BaCaO4 in P21/c; r²SCAN; shear modulus 30 GPa; E-modulus 81 GPa
BaSiS3 in Pnma; r²SCAN; shear modulus 25 GPa; E-modulus 61 GPa
Zn3GaN3 in R3m; r²SCAN; shear modulus 75 GPa; E-modulus 194 GPa
huebnerite manganese tungstate; r²SCAN; shear modulus 56 GPa; E-modulus 149 GPa
AcOBr in P4/nmm; r2SCAN+rVV10; shear modulus 34 GPa; E-modulus 88 GPa
NiTaAs2 in P63/mmc; r²SCAN; shear modulus 90 GPa; E-modulus 227 GPa
Al16Pd7Hf6 in Fm-3m; r²SCAN; shear modulus 89 GPa; E-modulus 222 GPa
BaGaTh6N4 in P4/mmm; r²SCAN; shear modulus 41 GPa; E-modulus 107 GPa
BeV2Ta3Si3 in P63/mcm; DFT-LDA; shear modulus 142 GPa; E-modulus 352 GPa
WSi2N4 in P63/mmc; r²SCAN; shear modulus 82 GPa; E-modulus 197 GPa
GaAsS4 in I-4; r2SCAN+rVV10; shear modulus 17 GPa; E-modulus 41 GPa
ZrCuCsSe3 in Cmcm; r2SCAN+rVV10; shear modulus 26 GPa; E-modulus 65 GPa
scandium tantalate in I-4m2; r²SCAN; shear modulus 58 GPa; E-modulus 157 GPa
Gd2IrO6 in P2/c; r²SCAN; shear modulus 68 GPa; E-modulus 177 GPa
Ni4La2CsAs4O2 in I4/mmm; r²SCAN; shear modulus 31 GPa; E-modulus 79 GPa
Sn5O8 in P21/c; r2SCAN+rVV10; shear modulus 49 GPa; E-modulus 117 GPa
AuTa3 in P4mm; r²SCAN; shear modulus 57 GPa; E-modulus 156 GPa
Ir4YCsGe4 in P4/mmm; r2SCAN+rVV10; shear modulus 50 GPa; E-modulus 123 GPa
BeNaAs in P63/mmc; r2SCAN+rVV10; shear modulus 39 GPa; E-modulus 92 GPa
SmPtAl in Pnma; r²SCAN; shear modulus 34 GPa; E-modulus 93 GPa
Hg5S5O4 in P1; r2SCAN+rVV10; shear modulus 9 GPa; E-modulus 26 GPa
Be4Au3Cu in R3; r²SCAN; shear modulus 42 GPa; E-modulus 117 GPa
ZnRhTi in P-3m1; r²SCAN; shear modulus 51 GPa; E-modulus 139 GPa
LaBN2 in R-3c; r2SCAN+rVV10; shear modulus 56 GPa; E-modulus 148 GPa